At the r²SCAN level, Zr6ON (space group R32) shows a net moment of 0.0 μB/atom.